Computed values

Calculations on COS adsorbed on amorphous Al2O3 with 7.2 OH per nm² (coverage 0.90 per nm², intact) with HSE06-D3//r2SCAN+rVV10 (remark: not checked against measurements; one small patch, and a learned potential made the glass; the surface is metastable, as it has a lower form) yield an adsorption energy, defined as E(adsorbate/surface) − E(surface) − E(free adsorbate) of -0.51 eV.
With r2SCAN+rVV10, we obtain for atomic H adsorbed on α-quartz SiO2(0001) with 9.7 geminal silanols per nm² (surface coverage 0.70 /nm²) (remark: this method missed its lab check) an adsorption energy, defined as E(adsorbate/surface) − E(surface) − E(free adsorbate) of -0.09 eV and an adsorption energy with respect to 1/2 H2(g) of 2.24 eV.
Calculations on HBr on 1 ML CH3-capped Si(111) (one CH3 atop each top Si) (intact molecule, surface coverage 0.87 nm^-2) with RPBE-D3//r2SCAN+rVV10 (remark: not checked against measurements) yield an adsorption energy, defined as E(adsorbate/surface) − E(surface) − E(free adsorbate) of -0.15 eV.
Calculations on adsorbed CH2 on a bare monoclinic HfO2 (-111) surface (intact molecule, surface coverage 0.76 nm^-2) with rev-vdW-DF2//r2SCAN+rVV10 (remark: not checked against measurements; a bond of the surface opens) yield an adsorption energy, defined as E(adsorbate/surface) − E(surface) − E(free adsorbate) of -3.17 eV.
Calculations on NH3 on the (110) surface of molybdenum precovered with 6.2 bromine atoms per nm² (surface cell area 1.12 nm²) with optB88-vdW//rev-vdW-DF2 (remark: the same calculation in rev-vdW-DF2 missed its lab check on clean surfaces) yield an energy of adsorption (negative = exothermic) of -1.16 eV and a weakening of adsorption relative to the clean surface (positive if weaker) of -0.04 eV.